DFT results

SrGaTaSe₅ (space group No. 15) by r2SCAN → ΔEf -1.09 eV atom⁻¹
Be₂Zn₄S₂TeSe₃ (space group No. 5) by vdW-DF3-opt1 (remark: doubtful: it includes the strain energy of another functional's geometry) → ΔEf -0.72 eV atom⁻¹
V₂SnWS₈ (space group No. 25) by LDA (remark: doubtful: it includes the strain energy of another functional's geometry) → ΔEf -0.72 eV atom⁻¹
Au3Cd (space group Pm-3m) by r2SCAN → ΔEf -0.15 eV atom⁻¹
Cd₃SeTe₂ (space group No. 186) by AM05 (remark: doubtful: it includes the strain energy of another functional's geometry) → ΔEf -0.42 eV atom⁻¹
LaSn2 (space group Fd-3m) by optB88-vdW → ΔEf -0.42 eV atom⁻¹
YAsO3 (space group R3m) by rSCAN (remark: doubtful: it includes the strain energy of another functional's geometry) → ΔEf -2.59 eV atom⁻¹
MgCd₃SeTe₃ (space group No. 38) by PBEsol → ΔEf -0.53 eV atom⁻¹
Cd2Ge2AsP3 (space group C2) by WC → ΔEf -0.09 eV atom⁻¹
Ta4MoPd (space group P4/mmm) by r²SCAN+SOC (remark: doubtful: it includes the strain energy of another functional's geometry) → ΔEf -0.14 eV atom⁻¹
Ag₂SiSn (space group No. 123) by SCAN+rVV10 → ΔEf 0.34 eV atom⁻¹
InAl₃P₂As₂ (space group No. 8) by PBEsol → ΔEf -0.42 eV atom⁻¹
kesterite Cu2CdGeS4 (space group I-4) by PET-OMat-S (machine-learned potential) → ΔEf -0.40 eV atom⁻¹
strontium orthogermanate (Sr₂GeO₄) (space group No. 139) by r2SCAN → ΔEf -2.67 eV atom⁻¹
Ta₂ZrMoC₄ (space group No. 47) by BEEF-vdW → ΔEf -0.53 eV atom⁻¹
MgCdZn₂TeS₃ (space group No. 8) by PET-OMAD-S (machine-learned potential) → ΔEf -0.77 eV atom⁻¹